Simulation summary

polar orthorhombic (Pca21) Hf0.5Zr0.5O2 with Ga on 6.25% of the cation sites and compensating vacancies on 1.56% of the O sites, (001) film at +1% biaxial strain, one quasi-random Hf15Zr15Ga2O63 cell, uniform polarization reversal with oxygen crossing the cation planes, through Pbcm / HSE06 on r²SCAN+rVV10 geometries / theoretical energy gap (at the transition state) 4.8 eV
wurtzite Al₀.₇₅Sc₀.₂₅N alloyed with Ca and Si at 4.17% and 4.17% of the cation sites, respectively, zero pressure, one Al₃₂Sc₁₂Si₂Ca₂N₄₈ SQS / HSE06 (remark: this method missed its lab check) / theoretical energy gap (counting any defect levels) 4.3 eV
a parallel bilayer of WS2 on MoS2 in AbA BcB stacking, sites lettered from the bottom, anions in capitals, strained to a common lattice / r²SCAN+rVV10 (remark: not checked against measurements) / theoretical energy gap 1.2 eV
brookite TiO2 with 1 Al for Ti and 1 Ta for Ti in 8 formula units, stress-free P1 structure, lowest-energy arrangement identified / HSE06 on r²SCAN+rVV10 geometries (remark: not checked against measurements; the brookite cell's phonons weren't tested) / theoretical energy gap 4.0 eV
antipolar orthorhombic (Pbca) Hf0.5Zr0.5O2 with uncompensated vacancies on 1.56% of the O sites, clamped to the polar phase's (001) plane at -2% biaxial strain, in its own lowest orientation, one quasi-random Hf16Zr16O63 cell / PBEsol (remark: not checked against measurements) / theoretical energy gap (counting any defect levels) 1.4 eV
(314̄0) 180° domain wall in wurtzite AgI, IDB* inversion domain boundary, kinks every 3½ unit cells, wall step by motion of these kinks / HSE06 on r²SCAN+rVV10 geometries (remark: not checked against measurements; small changes of the gap are unreliable) / theoretical energy gap (of a single domain, on the supercell's k-mesh) 2.5 eV / theoretical energy gap (with the walls, on the supercell's k-mesh) 2.5 eV / ΔE_VBM relative to a single domain -0.02 eV / ΔEc relative to a single domain -0.08 eV
wurtzite AlN doped with 4.17% Gd on the cation sites, zero external stress, single Al₄₆Gd₂N₄₈ SQS cell, concerted ferroelectric switching via layered hexagonal geometry / HSE06 on r²SCAN+rVV10 geometries (remark: 4f levels left out) / theoretical energy gap (at the transition state) 4.3 eV
tetragonal (P42/nmc) Hf0.5Zr0.5O2 with Mg on 6.25% of the cation sites and compensating vacancies on 3.12% of the O sites, clamped to the polar phase's (111) plane at +2% biaxial strain, in its own lowest orientation, one quasi-random Hf15Zr15Mg2O62 cell / r2SCAN (remark: not checked against measurements; the tetragonal cell is distorted, and is tetragonal only on average) / theoretical energy gap (counting any defect levels) 4.5 eV
wurtzite AlN doped with 50% Er on the cation sites, zero pressure, one Al₂₄Er₂₄N₄₈ SQS / HSE06 on r²SCAN+rVV10 geometries (remark: this method missed its lab check; 4f levels left out) / theoretical energy gap (counting any defect levels) 3.5 eV
Be/F co-substituted rutile TiO₂ (1 Ti-site Be and 2 O-site F per 16 f.u.), stress-free P1 structure, lowest-energy arrangement identified / HSE06 on r²SCAN+rVV10 geometries (remark: not checked against measurements; the rutile cell is partly reconstructed; the rutile cell can't hold a distortion that may lower it) / theoretical energy gap 3.5 eV
5-layer MoSe₂ film in the AbA/BcB/CaC/AbA/BcB configuration, stacking written from the bottom layer up, anion sites capitalized / HSE06 on r²SCAN+rVV10 geometries (remark: not checked against measurements) / theoretical energy gap 1.5 eV
m-phase Hf₀.₅Zr₀.₅O₂ (P21/c) containing scandium at 3.12% and phosphorus at 3.12% of all cations, zero pressure, one Hf₁₅Zr₁₅ScPO₆₄ SQS / r2SCAN (remark: not checked against measurements) / theoretical energy gap (counting any defect levels) 4.3 eV
TiO₂ (anatase, 8 f.u.) with Ti partially replaced by 2 Sc and 2 Ta, energetically most favorable arrangement found, stress-free cell (P1̄) / DD-PBE0 on r²SCAN+rVV10 geometries (remark: not checked against measurements) / theoretical energy gap 3.9 eV
wurtzite AlN doped with La (25% of all cation sites), with the dopants filling adjacent c-planes in sequence, stress-free Al₃₆La₁₂N₄₈ supercell, coherent polarization reversal via the layered hexagonal structure / HSE06 on r²SCAN+rVV10 geometries (remark: the band's highest image may be no saddle) / theoretical energy gap (at the transition state) 1.9 eV
planar-constrained hexagonal h-Al₀.₆₇Sc₀.₃₃N with 16.7% of the cations replaced by Ga, pinned to the wurtzite polymorph's (0001) surface mesh, biaxial in-plane strain of +3%, cation disorder from a single Al₂₄Sc₁₆Ga₈N₄₈ SQS / HSE06 on r²SCAN+rVV10 geometries (remark: this method missed its lab check) / theoretical energy gap (counting any defect levels) 2.8 eV
Ca-doped monoclinic Hf₀.₅Zr₀.₅O₂ (P21/c) with Ca on 9.38% of cation sites and charge-compensating vacancies on 4.69% of O sites, zero pressure, one Zr₁₅Hf₁₄Ca₃O₆₁ SQS / PBEsol (remark: not checked against measurements) / theoretical energy gap (counting any defect levels) 3.7 eV
monoclinic (P21/c) ZrO2 with Y on 12.5% of the cation sites and Nb on 12.5% of the cation sites, stress-free, one quasi-random Zr24Y4Nb4O64 cell / HSE06 on r²SCAN+rVV10 geometries (remark: not checked against measurements) / theoretical energy gap (counting any defect levels) 4.4 eV
Sc/Cl co-substituted rutile TiO₂ (2 Ti-site Sc and 2 O-site Cl per 8 f.u.), lowest arrangement found, stress-free, space group Imma / LDA (remark: not checked against measurements) / theoretical energy gap 2.0 eV
polar orthorhombic ZrO₂ (space group Pca2_1) with 3.12% of the cations replaced by Y and 1.56% of the anions replaced by F, no applied stress, one quasirandom Zr₃₁YO₆₃F supercell, single-domain homogeneous reversal by way of the T phase (P4_2/nmc) / HSE06 on r²SCAN+rVV10 geometries / theoretical energy gap (at the transition state) 5.8 eV
polar orthorhombic (Pca21) ZrO2 with Sn on 25% of the cation sites, stress-free, one quasi-random Zr24Sn8O64 cell, uniform polarization reversal through the tetragonal structure / HSE06 on r²SCAN+rVV10 geometries / theoretical energy gap (at the transition state) 5.1 eV
Ge-doped tetragonal Hf₀.₅Zr₀.₅O₂ (P42/nmc) with 18.8% of the cation sites substituted, zero pressure, one Hf₁₃Zr₁₃Ge₆O₆₄ SQS / HSE06 on r²SCAN+rVV10 geometries (remark: not checked against measurements; the tetragonal cell is distorted, and is tetragonal only on average) / theoretical energy gap (counting any defect levels) 5.4 eV
antipolar Pbca phase of Hf₀.₅Zr₀.₅O₂ with Ca substituted on 3.12% of the cation sites and 1.56% of the O sites vacant for charge compensation, Zr₁₆Hf₁₅CaO₆₃ SQS supercell, one configuration, matched to the polar phase's (001) plane at 0% biaxial strain, own lowest-energy orientation / HSE06 on r²SCAN+rVV10 geometries (remark: not checked against measurements) / theoretical energy gap (counting any defect levels) 5.4 eV
Ta,N-codoped t-HfO₂ (P42/nmc) with 3.12% Ta on the cation sublattice and 1.56% N on the anion sublattice, zero pressure, one Hf₃₁TaO₆₃N SQS / HSE06 on r²SCAN+rVV10 geometries (remark: not checked against measurements; the tetragonal cell is distorted, and is tetragonal only on average) / theoretical energy gap (counting any defect levels) 5.5 eV
4H hexagonal LaAlO3, stress-free, space group P-62c / HSE06 on r²SCAN+rVV10 geometries (remark: not checked against measurements; the 4H hexagonal cell's phonons weren't tested) / theoretical energy gap 5.5 eV
Ti:HfO₂ in the antipolar Pbca phase, 6.25 cation% Ti, Hf₃₀Ti₂O₆₄ SQS supercell, one configuration, matched to the polar phase's (111) plane at +1% biaxial strain, own lowest-energy orientation / r²SCAN+rVV10 (remark: not checked against measurements) / theoretical energy gap (counting any defect levels) 3.3 eV
Si-substituted HfO₂ in the antipolar orthorhombic Pbca structure (3.12% of cation sites) with uncompensated vacancies on 3.12% of the O sublattice, zero pressure, one Hf₃₁SiO₆₂ SQS / HSE06 on r²SCAN+rVV10 geometries (remark: not checked against measurements) / theoretical energy gap (counting any defect levels) 2.4 eV
perovskite SrTiO₃ supercell of 4 formula units with 2 Ti replaced by Sc and 1 O removed, most stable ordering identified (Cm), optimized at zero stress / HSE06 on r²SCAN+rVV10 geometries (remark: not checked against measurements) / theoretical energy gap 4.6 eV
antiparallel bilayer of GaS in AbbA BaaB stacking, stacking written from the bottom layer up, anion sites capitalized / HSE06 on r²SCAN+rVV10 geometries (remark: not checked against measurements) / theoretical energy gap 2.8 eV
Sn-doped polar orthorhombic (Pca2_1) ZrO₂ with Sn on 6.25% of the cation sites and uncompensated vacancies on 3.12% of the O sites, stress-free boundary conditions, one quasirandom Zr₃₀Sn₂O₆₂ simulation cell, whole-cell polarization switching that swaps polar and spacer layers / HSE06 on r²SCAN+rVV10 geometries / theoretical energy gap (at the transition state) 3.4 eV
La,Sc-codoped t-Hf₀.₅Zr₀.₅O₂ (P42/nmc) with 3.12% La and 3.12% Sc on the cation sublattice and 1.56% of O sites vacant for charge compensation, zero pressure, one Hf₁₅Zr₁₅LaScO₆₃ SQS / HSE06 (remark: not checked against measurements; the tetragonal cell is distorted, and is tetragonal only on average) / theoretical energy gap (counting any defect levels) 5.8 eV
cubic rocksalt (B1) AlN with zinc and hafnium substituting 4.17% and 4.17% of the cations, respectively, zero pressure, one Al₄₄Zn₂Hf₂N₄₈ SQS / HSE06 on r²SCAN+rVV10 geometries (remark: this method missed its lab check) / theoretical energy gap (counting any defect levels) 4.2 eV
wurtzite Al₀.₈₃Sc₀.₁₇N doped with 2.08% Y on the cation sites, zero pressure, one Al₃₉Sc₈YN₄₈ SQS / HSE06 (remark: this method missed its lab check) / theoretical energy gap (counting any defect levels) 5.1 eV